Computed values

cubic YbH2; r²SCAN; wavelength of the dip in R(λ) 520 nm; reflectance at the dip 5 %
TaNi2Pt (Cmcm); r²SCAN; wavelength of the dip in R(λ) 580 nm; reflectance at the dip 57 %
Ba3Mg7Pt4 (C2/m); r²SCAN; wavelength of the dip in R(λ) 400 nm; reflectance at the dip 43 %
HfTaIr6 (P4/mmm); r²SCAN; wavelength of the dip in R(λ) 700 nm; reflectance at the dip 47 %
CrFe3 (Pm-3n); r²SCAN; wavelength of the dip in R(λ) 450 nm; reflectance at the dip 53 %
SrCu4Bi (F-43m); r²SCAN; wavelength of the dip in R(λ) 600 nm; reflectance at the dip 49 %
TiIr2Al8 (Immm); r²SCAN; wavelength of the dip in R(λ) 520 nm; reflectance at the dip 45 %
Cu2PtSn (Pmmn); r²SCAN; wavelength of the dip in R(λ) 510 nm; reflectance at the dip 47 %
Co2TaGa (Fm-3m); r²SCAN; wavelength of the dip in R(λ) 490 nm; reflectance at the dip 49 %
ordered BaMg0.5Zn1.5 (Cmcm); r²SCAN; wavelength of the dip in R(λ) 440 nm; reflectance at the dip 52 %
Ca8ZnGa2 (C2/m); r²SCAN; wavelength of the dip in R(λ) 580 nm; reflectance at the dip 53 %
Sc3Ir5Si2 (P4/mbm); r²SCAN; wavelength of the dip in R(λ) 490 nm; reflectance at the dip 42 %
Rh2CoSn (I4/mmm); r²SCAN; wavelength of the dip in R(λ) 520 nm; reflectance at the dip 46 %
Ti2Ni3Sn2 (R3m); r²SCAN; wavelength of the dip in R(λ) 600 nm; reflectance at the dip 44 %
ScNiRuIn (Pmmm); r²SCAN; wavelength of the dip in R(λ) 400 nm; reflectance at the dip 41 %
SrRhP (P213); r²SCAN; wavelength of the dip in R(λ) 470 nm; reflectance at the dip 43 %
EuAg2Al3 (P6/mmm); r²SCAN; wavelength of the dip in R(λ) 450 nm; reflectance at the dip 53 %
Cu6Zn5Al (Cmmm); r²SCAN; wavelength of the dip in R(λ) 550 nm; reflectance at the dip 26 %
HfZr6Bi2 (P-62m); r²SCAN; wavelength of the dip in R(λ) 460 nm; reflectance at the dip 46 %
Ca3Pd2Zn2P4 (P-3m1); r²SCAN; wavelength of the dip in R(λ) 520 nm; reflectance at the dip 28 %
MgNi2In2 (Pmmn); r²SCAN; wavelength of the dip in R(λ) 510 nm; reflectance at the dip 38 %
CuAu5Zn4 (P4/mmm); r²SCAN; wavelength of the dip in R(λ) 480 nm; reflectance at the dip 61 %
Sr2PdZnN (P21/m); r²SCAN; wavelength of the dip in R(λ) 620 nm; reflectance at the dip 34 %
ScAuZn3 (Imm2); r²SCAN; wavelength of the dip in R(λ) 550 nm; reflectance at the dip 53 %
Sc3NiGa3Sn2 (P-62m); r²SCAN; wavelength of the dip in R(λ) 480 nm; reflectance at the dip 47 %
ScTiS (P4/nmm); r²SCAN; wavelength of the dip in R(λ) 570 nm; reflectance at the dip 39 %
Ta6RuGa (Pm-3); r²SCAN; wavelength of the dip in R(λ) 420 nm; reflectance at the dip 56 %
Mg4RhCu (P4/mmm); r²SCAN; wavelength of the dip in R(λ) 610 nm; reflectance at the dip 61 %
ordered BaIn1.5Ga2.5 (P-4m2); r²SCAN; wavelength of the dip in R(λ) 620 nm; reflectance at the dip 58 %
Mo3B (Cmcm); r²SCAN; wavelength of the dip in R(λ) 420 nm; reflectance at the dip 55 %
Sc6GeTe3Se2 (C2/m); r²SCAN; wavelength of the dip in R(λ) 430 nm; reflectance at the dip 29 %
BaCu2As4 (Fddd); r²SCAN; wavelength of the dip in R(λ) 450 nm; reflectance at the dip 40 %